- Au2MgSiS3Se (Cm, monoclinic): WC (remark: doubtful: it includes the strain energy of another functional's geometry) energy of formation -0.46 eV per atom
- KNaMnH6 (P4/nmm): DFT (PBEsol) energy of formation -0.08 eV per atom
- WCrIr6 (P4/mmm, tetragonal): MACE-MPA-0 (machine-learned potential) energy of formation -0.27 eV per atom
- Li6PS5Cl (F-43m): SevenNet-0 (machine-learned potential) energy of formation -1.10 eV per atom
- AuSO4 (gold(II) sulfate) (I-4, tetragonal): DFT (PBEsol) energy of formation -0.82 eV per atom
- Pt3Ni3Zn2 (Pmmm, orthorhombic): mBEEF (remark: doubtful: it includes the strain energy of another functional's geometry) energy of formation -0.31 eV per atom
- Mo3VS2Se6 (P3m1): rev-vdW-DF2 energy of formation -0.60 eV per atom
- TiRu7 (Fm-3m, cubic): RPA@r²SCAN energy of formation -0.07 eV per atom
- Cd4SSe2Te (R3m): PET-MAD-S 1.6 (machine-learned potential) energy of formation -0.71 eV per atom
- YOI (P4/nmm): r²SCAN+D3(BJ) energy of formation -3.18 eV per atom
- Ag6In2BiSb (P-6m2): MACE-MPA-0 (machine-learned potential) energy of formation 0.10 eV per atom
- PtIr5Al6 (Cmmm): PET-OMat-S (machine-learned potential) energy of formation -0.93 eV per atom